When Sr3Pd4H12 (Im-3m) is calculated with DFT (r2SCAN), the cell volume per atom is 11.0 Å³/atom.